DFT results

Y₂Rh (Fm3̄m)
functional: vdW-DF-C09
heat of formation: -0.53 eV per atom

HfTaO4 (I41md)
functional: r2SCAN
remark: without LO-TO splitting
maximum zone-center phonon frequency (no LO-TO splitting): 687 1/cm

ordered Cu₅Sn₀.₅Ge₀.₅ (C2/m)
functional: r2SCAN+SOC
DOS near E_F (about ±0.4 eV): 0.277 states/eV per atom
formation energy referenced to the Cmmm phases of Cu₅Ge and Cu₅Sn: 7.094 meV per atom

Sr2HgGe (Fm-3m)
functional: PET-OMAD-S (machine-learned potential)
heat of formation: -0.58 eV per atom

Cd₄Hg₂S₃TeSe₂ (Cm), (001) in-plane biaxial strain of -1.2%
functional: PBEsol
remark: without LO-TO splitting
maximum zone-center phonon frequency (no LO-TO splitting): 286 1/cm

ScAgHfS4 (Imma)
functional: HSE06
calculated E_g^dir: 1.559 eV

antiperovskite Sr3SnO (Pm-3m), +1.2% biaxial strain in the (001) plane
functional: N12
remark: without LO-TO splitting
maximum zone-center phonon frequency (no LO-TO splitting): 264 1/cm

Na₂LaO₆I (R3̄), (112̄0) in-plane biaxial strain of -2%
functional: r2SCAN
lowest zone-center optical phonon frequency (negative if imaginary): 117.3 1/cm
average ε_∞: 3.399
n_∞ (orientational average): 1.844

MgPSe2Br (C2/m)
functional: PBEsol
bulk modulus B_0: 27 GPa

Na₂HgSnSSe₃ (Cm)
functional: HSE06
calculated E_gap: 1.61 eV

CuGaCl₄ (I4̄), (001) in-plane biaxial strain of +2%
functional: HSE06
calculated E_gap: 3.92 eV

ordered Ba₀.₃₇₅Sr₀.₆₂₅Sn₂ (Pm)
functional: r2SCAN
calculated E_gap: 0.00 eV

Hf₂Mo₃Cr (R3̄m)
functional: PBEsol+DMFT
largest long-lived d-shell local moment in the paramagnetic state: 0.234 Bohr magnetons
maximum short-time (τ = 0) d-shell moment: 2.064 Bohr magnetons
quasiparticle mass renormalisation: 1.141

BaBe₂As₂ (I4/mmm)
functional: MACE-MPA-0 (machine-learned potential)
heat of formation: -0.62 eV per atom

CoNiCuAl₂ (P3m1), applied [0001]–[11̄00] shear of +1.5%
functional: HSE06
remark: without LO-TO splitting
maximum zone-center phonon frequency (no LO-TO splitting): 393 1/cm

Mg₇In (Fm3̄m)
functional: PET-MAD-S 1.6 (machine-learned potential)
polycrystalline longitudinal elastic wave velocity v_l: 4.976 km/s
v_t (polycrystal): 2.672 km/s
Debye temperature from elastic constants: 313.9 K